Calculations on CaPdBr6 [R-3] with GGA-PBE yield a bulk modulus of 20 GPa.